GaSe2 (P-1) by r²SCAN and r²SCAN+rVV10 → highest polar LO phonon frequency 309 cm^-1